DFT results

With r²SCAN, we obtain for ScCoSn₄ [#69] a D(E) averaged from about 0.4 eV below to about 0.4 eV above EF of 0.485 states/eV per atom.
With HSE, we obtain for a neutral Si-on-Ge antisite (site 4 of 7) in Ge7Si2C3 [Cm] (36-atom cell) a D(E) averaged from about 0.4 eV below to about 0.4 eV above EF of 0.022 states/eV per atom.